Calculated properties

MACE-MPA-0 (machine-learned potential) run on CsRbInBiI6 [R3] finished: volume per atom = 51.5 Å³ per atom